DFT results

[DFT (r2SCAN)] Ir1 Mo2 Rh1 [No. 139]: density of electronic states g(E) within roughly 0.2 eV on either side of the Fermi level = 0.483 states/eV per atom, average band velocity magnitude at EF = 7.446 10⁵ m/s, ħω_p (directional average) = 7.412 eV, ħω_p,ab = 7.657 eV, Drude ħω_p (c-axis component) = 6.896 eV, orientation-averaged ρλ product = 7.545 10⁻¹⁶ Ω m²
[hybrid DFT (HSE06)] As2 B3 Bi1 Ga1 Sb1 [No. 8]: density of electronic states g(E) within roughly 0.2 eV on either side of the Fermi level = 0.021 states/eV per atom
[DFT (LDA)] Ca1 Ge2 Pt1 Si1 [No. 107]: density of electronic states g(E) within roughly 0.2 eV on either side of the Fermi level = 0.327 states/eV per atom
[DFT-PBEsol] Ag4 Au1 [No. 87]: density of electronic states g(E) within roughly 0.2 eV on either side of the Fermi level = 0.261 states/eV per atom, Hill-averaged shear modulus GH = 36.02 GPa, isotropic Young's modulus in the Voigt–Reuss–Hill (VRH) scheme = 98.90 GPa, elastic stiffness c11 = 170.3 GPa, elastic stiffness c12 = 104.8 GPa, elastic stiffness c13 = 115.0 GPa
[revTPSS] Li1 Ru2 W1 [No. 225]: density of electronic states g(E) within roughly 0.2 eV on either side of the Fermi level = 0.740 states/eV per atom, average band velocity magnitude at EF = 4.052 10⁵ m/s
[WC] NiAs2 [Pnnm], on the lattice of NiP2: density of electronic states g(E) within roughly 0.2 eV on either side of the Fermi level = 0.302 states/eV per atom
[BEEF-vdW] Pd2AgZn [Fm-3m], at 4 GPa: density of electronic states g(E) within roughly 0.2 eV on either side of the Fermi level = 0.209 states/eV per atom, average band velocity magnitude at EF = 8.806 10⁵ m/s
[mBEEF] Ag1 Pt1 W6 [No. 200], on the lattice of Nb6PtAg: density of electronic states g(E) within roughly 0.2 eV on either side of the Fermi level = 0.973 states/eV per atom
[DFT-PBEsol] RuCu7 [P4/mmm]: density of electronic states g(E) within roughly 0.2 eV on either side of the Fermi level = 0.807 states/eV per atom, Hill-averaged shear modulus GH = 52.95 GPa, isotropic Young's modulus in the Voigt–Reuss–Hill (VRH) scheme = 144.9 GPa, elastic stiffness c11 = 213.8 GPa, elastic stiffness c12 = 169.7 GPa, elastic stiffness c13 = 169.2 GPa
[r2SCAN+SOC] Ir1 Mo1 Ru5 W1 [No. 38]: density of electronic states g(E) within roughly 0.2 eV on either side of the Fermi level = 0.818 states/eV per atom
[MS-PBEl] CrGe [P213], +1.5% biaxial strain in the (001) plane: density of electronic states g(E) within roughly 0.2 eV on either side of the Fermi level = 0.646 states/eV per atom, spin polarisation in the vicinity of the Fermi level = -12.29 %, maximum local spin moment = 1.922 μ_B, strain energy = 4.545 meV/atom, avg. in-plane stress (+ = tension) = 4.050 GPa
[DFT (LDA)] vanadium (V) [No. 229], +1.5% uniaxial strain along [111] (remark: doubtful: the average over energy may be far from the value at the Fermi level itself, and can even change the other way): density of electronic states g(E) within roughly 0.2 eV on either side of the Fermi level = 1.807 states/eV per atom
[optB86b-vdW] Ti5Pd [Cmmm]: density of electronic states g(E) within roughly 0.2 eV on either side of the Fermi level = 1.370 states/eV per atom
[rVV10] Hf1 S4 Se2 V2 [No. 164], on the lattice of TiV2S4Se2: density of electronic states g(E) within roughly 0.2 eV on either side of the Fermi level = 0.360 states/eV per atom, spin polarisation in the vicinity of the Fermi level = 21.23 %, maximum local spin moment = 0.906 μ_B
[BLYP] Hf1 Mg3 Pd4 [No. 123]: density of electronic states g(E) within roughly 0.2 eV on either side of the Fermi level = 0.494 states/eV per atom
[r2SCAN-L] Ir1 Si2 Y2 [No. 127]: density of electronic states g(E) within roughly 0.2 eV on either side of the Fermi level = 0.496 states/eV per atom